DFT results

At the r²SCAN level, HfTa2Al4 (I4/mmm, No. 139) shows a N(EF) including spin-orbit coupling of 0.21 per eV per atom and an E_coh with spin-orbit coupling of 5.43 eV per atom.